monoclinic scandium iridium titanium silicide (ScIrTiSi₂) (C2/m, no. 12)
functional: PET-OMat-S (machine-learned potential)
remark: without LO-TO splitting
top zone-centre optical mode: 435 cm⁻¹

tetragonal magnesium tin oxide (MgSn₃O₄) (I4mm, no. 107)
functional: SevenNet-0+D3(BJ) (machine-learned potential)
remark: without LO-TO splitting
top zone-centre optical mode: 563 cm⁻¹